First-principles data

Lu$_{6}$TaO$_{12}$ [R$\bar{3}$, rhombohedral], (0001)-plane biaxial strain: -3%, cell clamped out of plane by r²SCAN -> average nearest-neighbor distance 2.059 Å, shortest Lu nearest-neighbour distance 2.108 Å, largest Lu–ligand distance in the first coordination shell 2.463 Å
C32H16B2Co2O8 [P-1], +3.6% uniaxial strain along [100], other dimensions held by rVV10 -> average nearest-neighbor distance 1.199 Å, shortest C nearest-neighbour distance 1.088 Å
Fe$_{5}$Ge [Cmmm, orthorhombic] by WC -> density of states within about 0.2 eV of the Fermi energy 0.929 states/eV per atom, near-E$_{F}$ spin polarization -19.99 %, largest local spin magnetic moment μ$_{spin}$ 2.445 μ_B
GaAlPAs [Pmm2, orthorhombic], at a pressure of 3 GPa by TASK -> theoretical energy gap 2.02 eV
CoNi2Pt3Al6 [Pm] by PBEsol+DMFT -> maximum PM-phase persistent d-shell moment 0.395 μ_B, maximum equal-time d-shell moment 1.367 μ_B, quasiparticle mass renormalization 1.302
Sr2Ti2P2OF2 [I4/mmm] by SevenNet-0 (machine-learned potential) -> bulk elastic modulus 85 GPa
Ge$_{6}$PbTe$_{8}$ [R$\bar{3}$, rhombohedral] by DFT-LDA -> theoretical energy gap 0.00 eV
HfSiC$_{2}$ [P6$_{3}$mc, hexagonal] by GGA-PBEsol -> hole effective mass (harmonic mean over directions) 1.119 m_0
NiSeO3 [Pnma], -3% biaxial strain in the (001) plane by HSE (remark: not the ground state) -> theoretical energy gap 4.13 eV
calcium thiosilicate [P2$_{1}$/m, monoclinic] by GGA-PBEsol -> theoretical direct gap E$_{g}$,dir 2.575 eV
Ti$_{3}$MoGa$_{2}$ [Cmmm, orthorhombic] by HSE -> density of states within about 0.2 eV of the Fermi energy 0.235 states/eV per atom, Hill shear modulus 76.55 GPa, VRH Young's modulus 197.0 GPa, Poisson's ratio (Hill) 0.287, polycrystalline longitudinal sound velocity 6.154 km/s, polycrystalline shear wave velocity 3.365 km/s
Na2PbSiSe4 [I-42m] by GGA-PBEsol -> theoretical energy gap 1.87 eV
In$_{3}$Ba$_{2}$SrAsSb$_{2}$ [Amm2, orthorhombic] by r²SCAN -> formation energy per atom -0.78 eV per atom
PbMoF$_{6}$ [R$\bar{3}$m, rhombohedral] by SevenNet-0 (machine-learned potential) -> lowest ω$_{opt}$(Γ) (< 0 if imaginary) -81.66 cm^-1
AgCd [Pm-3m] by SCAN -> density of states within about 0.2 eV of the Fermi energy 0.246 states/eV per atom, avg. Fermi velocity v$_{F}$ 15.70 10⁵ m/s
Mg5TeSe4 [Immm] by HSE12 -> theoretical energy gap 1.87 eV